DFT results

MgTiNb [Cmme]; r2SCAN; formation energy: 0.05 eV/atom
monoclinic CoRhAs6 [C2/m]; r2SCAN; formation energy: -0.38 eV/atom
rhombohedral IrSF [R3m]; r2SCAN+rVV10; formation energy: -0.97 eV/atom
CaAgAs [P21/m]; r2SCAN; formation energy: -0.89 eV/atom
hexagonal La3MnBi5 [P63/mcm]; r2SCAN+rVV10; formation energy: -0.85 eV/atom
monoclinic K2WO3S [C2/m]; r2SCAN; formation energy: -2.08 eV/atom
Rb2PbRhCl8 [P-1]; r2SCAN+rVV10; formation energy: -1.42 eV/atom
orthorhombic Hf4AlC2 [Cmcm]; r2SCAN; formation energy: -0.74 eV/atom